{"compound": "ZrMoO5 (zirconium molybdenum oxide)", "space_group": "Pm", "method": "PBE0@PBE", "computed band-gap energy [eV]": 3.00}
{"compound": "VAsH", "space_group": "P3m1", "method": "PW91", "density of states N(E) averaged over approximately EF ± 0.2 eV [states/eV per atom]": 0.569}